{"formula": "Ga2CoZr3Hf3", "sg": "P-62m", "xc": "DFT-r2SCAN", "theoretical band gap with spin-orbit coupling [eV]": 0.00}
{"formula": "Ru5TaZr4", "sg": "P4/mmm", "xc": "DFT-r2SCAN", "colour CIELAB (L*)": 76, "colour CIELAB (a*)": 0.00, "colour CIELAB (b*)": 0.00, "colour CIELAB (C*)": 0.00}
{"formula": "ScAg5F8", "sg": "I-4", "xc": "DFT-r2SCAN", "mean Bader charge (Ag) [e]": 0.76, "mean Bader charge (Sc) [e]": 2.25, "mean Bader charge (F) [e]": -0.76}
{"formula": "Rb2AgHCl6", "sg": "P21/c", "xc": "r²SCAN+rVV10", "nearest neighbours (H–Cl) [Å]": 1.58, "nearest neighbours (Ag–Cl) [Å]": 2.30, "nearest neighbours (Rb–Cl) [Å]": 3.31}
{"formula": "Ba3Zn4Ga2", "sg": "C2/m", "xc": "DFT-r2SCAN", "volume [Å³/atom]": 27.5}
{"formula": "Au7Pt5Sr", "sg": "Imm2", "xc": "DFT-r2SCAN", "states at the Fermi level [per eV per atom]": 0.45}
{"formula": "C14H10O2", "sg": "P-1", "xc": "r²SCAN+rVV10 shifted to the HSE06 gap", "refractive index at 589 nm (nearly perpendicular to the bc plane)": 1.57, "refractive index at 589 nm (at 55° from b)": 2.18, "refractive index at 589 nm (at 34° from c)": 2.21}
{"formula": "MoGdO4F", "sg": "P2_1/c", "xc": "DFT-HSE06", "theoretical least direct gap [eV]": 5.43}